First-principles data

formula	case	method	remark	calculated centroid of the lowest minority-spin in-gap impurity band above the VBM [eV]	calculated bottom of the lowest-lying minority-spin impurity band within the bandgap, relative to the VBM [eV]	calculated top of the lowest minority-spin impurity-derived gap band above E_v [eV]	filling fraction of the lowest-lying minority-spin impurity band within the gap [%]	percentage of the lowest minority-spin impurity band in the gap residing on Ta [%]	proportion of the lowest in-gap impurity band localised on the neighbours of Ta (minority spin) [%]
Zn2SnO4 (P4122) with Ta on 12.5% of the Zn sites (3.1×10²¹ cm⁻³)	periodic array of neutral dopants, site beside 6 O, at the undoped r2SCAN lattice, site symmetry 1, no spin-orbit coupling	HSE06 on r2SCAN geometries	not checked against measurements	0.21	0.08	0.30	100	1	15